DFT results

Ir2SiB2 (I4/mmm), (103) surface / DFT-PBE / surface energy: 1.11 J/m2
CuSrC (11$\bar{2}$) (C2/m) / DFT (r2SCAN) / surface energy: 0.55 J/m2
Y$_{2}$B$_{2}$Br (0001) (P$\bar{6}$m2) / DFT (r2SCAN) / surface energy: 0.72 J/m2
α-potassium acid fluoride (100) / r2SCAN+rVV10 / surface energy: 0.37 J/m2
AlLaSi$_{2}$ (10$\bar{1}$1) (P$\bar{3}$m1) / DFT (r2SCAN) / surface energy: 0.86 J/m2
Pt2CdZn (P4/mmm), (001) surface / DFT-PBE / surface energy: 1.26 J/m2
NiBaP (100) (Cmce), no spin / DFT (r2SCAN) / surface energy: 0.57 J/m2
PbOF (010) (P2/c) / optB86b-vdW / surface energy: 0.34 J/m2
h-boron nitride (0001) (P6$_{3}$/mmc) / r2SCAN+rVV10 / surface energy: 0.20 J/m2
BiBa$_{2}$ (001) (I4/mmm) / DFT-PBE / surface energy: 0.30 J/m2
RuLu (111) (Pm$\bar{3}$m) / r2SCAN+rVV10 / surface energy: 2.26 J/m2
SnPtMgLi (210) (F$\bar{4}$3m) / DFT (r2SCAN) / surface energy: 1.02 J/m2
Na2CoIrS4 (P-3m1), (10-10) surface, no spin / r2SCAN+rVV10 / surface energy: 0.93 J/m2
CsAg3MgTe3 (Pmm2), (001) surface / r2SCAN+rVV10 (remark: may be polar) / surface energy: 0.48 J/m2
Li2BaLaGe3 (Cmcm), (021) surface / DFT-PBE / surface energy: 0.71 J/m2
fcc La (Fm-3m), (331) surface / DFT-PBE / surface energy: 0.76 J/m2
delafossite copper aluminum dioxide (01$\bar{1}$2) (R$\bar{3}$m) / r2SCAN+rVV10 / surface energy: 1.31 J/m2
CsPt2Ge2 (Fmmm), (001) surface, another cut / DFT-PBE / surface energy: 0.43 J/m2
PdSrH (150) (Cmcm) / DFT (r2SCAN) / surface energy: 0.64 J/m2
La2AgAu (Fm-3m), (111) surface / DFT-PBE / surface energy: 0.79 J/m2
CsNi4Ga2Se2 (P4/mmm), (001) surface, another cut, no spin / DFT-PBE / surface energy: 0.48 J/m2
Pt$_{2}$BaRaP$_{2}$ (10$\bar{1}$2) (P$\bar{3}$m1) / DFT (r2SCAN) / surface energy: 0.60 J/m2
CaCu5-type Cu$_{5}$Sr (10$\bar{1}$0) (P6/mmm) / DFT (r2SCAN) / surface energy: 1.07 J/m2
Ni$_{2}$TlS$_{2}$ (001) (I4/mmm), another cut, no spin / DFT-PBE / surface energy: 0.23 J/m2